When the recoil ejection of NH3 from the surface of GaN(0001) with 0.75 ML NH2 and 0.25 ML NH3 on top Ga sites (kick along the outward normal to the group NH3 as a whole, which has 1 N-Ga bond to the surface and whose N lies 0.55 Å below the highest atom, 1.05 nm² cell at 0 K) is calculated with r²SCAN, the interatomic distance in the N–Ga bond to the surface before momentum transfer is 2.00 Å, the mean r(N-H) in the group before the kick is 1.04 Å, the pre-recoil total Bader charge of the fragment is 0.09 e, the Bader charge on the kicked N atom before the kick is -1.42 e and the mean Bader charge ⟨q_Ga⟩ of its bonding partners before the recoil is 1.62 e.